HSE06 hybrid DFT predicts that Dy₃Cu₃Sb₄ (I-43d) has a lattice contribution to the a-axis thermal conductivity at room temperature (HSE06 + BTE) of 2.12 W/(m K), a lattice contribution to the thermal conductivity along b at room temperature (Boltzmann transport, HSE06 hybrid functional) of 2.12 W/(m K), a HSE06 κph(300 K) along the crystallographic c axis from the Peierls–Boltzmann equation of 2.12 W/(m K), a κ-weighted median phonon MFP (HSE06, BTE, 300 K) of 36.7 nm, an orientation-averaged phonon thermal conductivity at room temperature excluding phonon-isotope scattering (BTE with the HSE06 hybrid functional) of 2.13 W/(m K) and a proportion of heat-carrying phonon scattering due to 4-phonon interactions at room temperature (Peierls-Boltzmann equation, HSE06 hybrid functional) of 4.2 %.

r2SCAN+rVV10 predicts that In₂GeTe₆ (C2/c) has an E_form of -0.1 eV per atom.

HSE06 hybrid DFT predicts that Mg3N2 (Ia-3) has a calculated min. direct gap of 2.75 eV. In experiments on it, the band gap is 2.8 eV (anti-bixbyite).

Boltzmann equation in r2SCAN+rVV10 predicts that InSbS₄ (P2/m) has an off-diagonal share of the lattice thermal conductivity at room temperature from r2SCAN Boltzmann transport of 1.74 %, a maximum-to-minimum directional phonon thermal conductivity ratio at room temperature from vdW-corrected r²SCAN of 6.44, a r2SCAN BTE phonon thermal conductivity κph in the direction of poorest heat conduction at room temperature of 1.79 W/(m K), a mean fractional phonon linewidth ⟨Γ/ω⟩ at room temperature from vdW-corrected r²SCAN of 2.2 % and an average κL at room temperature (BTE, r2SCAN) of 7.82 W/(m K).